crystal, case, theory, remark, surface stress along the cell's 6.69 Å edge (positive if tensile) [N/m], surface stress perpendicular to the cell's 6.69 Å edge (positive if tensile) [N/m], magnitude of the shear surface stress along the cell's 6.69 Å edge [N/m]
a free-standing (-111) film of 3 cation layers cut from monoclinic (P21/c) HfO2, with 4 H2O taken up on each face per 44 Å² cell, r²SCAN+rVV10, not checked against measurements, 1.22, 1.59, 0.01